First-principles data

Calculations on the reaction HfCp(NMe2)3 → C11H22HfN3* + H* (by C-H scission; HfCp(NMe2)3 = (cyclopentadienyl)tris(dimethylamido)hafnium) at a full inhibitor layer of hexanethiol (bound by HexSH → C6H13S* + ½ H2; 6.1 per nm²), less one molecule per cell, on bare W(110) surface (10 Pa gas pressure, 1.48 nm² cell) with transition-state theory on rev-vdW-DF2//r²SCAN+rVV10 (remark: not checked against measurements; from a constrained structure, not a true saddle; the final products' energy is unknown; the inhibitors move aside, over an unknown barrier; the reference layer relaxed to a lower form; with estimated vibrations) yield a log10 of the net rate per site in s⁻¹, ignoring competing reactions (150 °C) of -70.3, a log10 of the net rate per site in s⁻¹, ignoring competing reactions (250 °C) of -58.3 and a log10 of the net rate per site in s⁻¹, ignoring competing reactions (350 °C) of -50.0.